Simulation summary

AgS₂ in Fmmm by MVS → calculated VBM–CBM gap 0.0 eV
CsRbH2Cl4 in I422, (100) surface, 14.3 Å film by HISS+SOC → calculated VBM–CBM gap 6.9 eV
(100)-oriented AlB₂P₂As surface in I4̄m2, thickness t = 6.9 Å by SCAN → calculated VBM–CBM gap 0.0 eV
(100)-oriented Cs₂MoOBr₅ surface in I4mm, thickness t = 3.7 Å by r²SCAN+D3(BJ) → calculated VBM–CBM gap 1.6 eV
AgInBi in F-43m, (110) surface, 4.8 Å film by r²SCAN → calculated VBM–CBM gap 0.0 eV
(001)-oriented SnZnO₂ surface in P1̄, thickness t = 13.3 Å by HSE → calculated VBM–CBM gap 2.4 eV
HfZr2TiN2 in Amm2, (010) surface, 7.6 Å film by r²SCAN → calculated VBM–CBM gap 0.0 eV
Ca3Ag2 in P4/mbm, (100) surface, 4.0 Å film by HSE → calculated VBM–CBM gap 0.0 eV
Rb₂MgHF₃, (100)-cut slab, t_film ≈ 10 Å, surface ∥ parent {100}_tet by GGA-PBEsol → calculated VBM–CBM gap 3.8 eV
Pd₃Te₂, (010)-cut slab, thickness ≈ 11 Å by HSE → calculated VBM–CBM gap 0.0 eV
(112̄0)-oriented FrK₂H₃ surface in P3̄m1, thickness t = 6.2 Å by r²SCAN → calculated VBM–CBM gap 2.5 eV
Mo₂C in I4/mcm by HSE → calculated VBM–CBM gap 0.0 eV; vs lab value: Mo2C (phase not stated): band gap = 0 eV (a metal, no gap)
SrAg2GaGe in I4mm, (100) surface, 9.0 Å film by r²SCAN → calculated VBM–CBM gap 0.0 eV
TiCoSi4 in R-3m by PBEsol+DMFT → calculated VBM–CBM gap 0.0 eV
(101̄1)-oriented Pd₂Ni₂Zn₃ surface in R3̄m, thickness t = 10.5 Å by HSE → calculated VBM–CBM gap 0.0 eV
HgAsP in R3m by HISS → calculated VBM–CBM gap 0.7 eV